Calculated properties

When TiSF [Pmmn, #59] is calculated with r²SCAN, from the optical spectrum, the intraband plasma energy ħω_p is 3.61 eV.
When NaAcSb2Se [P21/m] is calculated with r²SCAN+rVV10, from the optical spectrum, the intraband plasma energy ħω_p is 1.51 eV.
We ran r²SCAN, from the optical spectrum on Pd2AgSn [Fm-3m] and found that its intraband plasma energy ħω_p is 7.66 eV.
We ran r²SCAN, from the optical spectrum on CaPo6Te2 [P4/nmm, #129] and found that its intraband plasma energy ħω_p is 7.47 eV.
When the potassium barium platinum phosphide K2BaPt3P3 [P-6m2, #187] is calculated with r²SCAN, from the optical spectrum, the intraband plasma energy ħω_p is 5.53 eV.
We ran r²SCAN+rVV10, from the optical spectrum on the yttrium bismuth telluride YBiTe4 [P4/nmm, #129] and found that its intraband plasma energy ħω_p is 6.49 eV.
When intermetallic CaCu4Al [Cmmm, #65] is calculated with r²SCAN, from the optical spectrum, the intraband plasma energy ħω_p is 6.87 eV.
When TaNCl [Pmmn, #59] is calculated with r²SCAN+rVV10, from the optical spectrum, the intraband plasma energy ħω_p is 4.15 eV.
We ran r²SCAN+rVV10, from the optical spectrum on the scandium rhodium hydride Sc2RhH2 [I4/mmm, #139] and found that its intraband plasma energy ħω_p is 4.13 eV.
We ran r²SCAN+rVV10, from the optical spectrum on Z phase (NbCrN) and found that its intraband plasma energy ħω_p is 4.87 eV.
We ran r²SCAN+rVV10, from the optical spectrum on Zr3N2S [P6_3/mmc, #194] and found that its intraband plasma energy ħω_p is 3.22 eV.
We ran r²SCAN, from the optical spectrum on the calcium aluminum silicide CaAlSi [P6_3/mmc, #194] and found that its intraband plasma energy ħω_p is 4.30 eV.
We ran r²SCAN, from the optical spectrum on SrAgBr [P4/nmm] and found that its intraband plasma energy ħω_p is 2.28 eV.
When the rubidium potassium iodide RbKI3 [Cm, #8] is calculated with r²SCAN+rVV10, from the optical spectrum, the intraband plasma energy ħω_p is 3.16 eV.
We ran PBEsol, from the optical spectrum on SrPd3B2 [P6/mmm] (wavelength: 532, thickness: 10) and found that its intraband plasma energy ħω_p is 4.44 eV.
We ran r²SCAN, from the optical spectrum on LiCa3Al8 [P-4m2] and found that its intraband plasma energy ħω_p is 5.73 eV.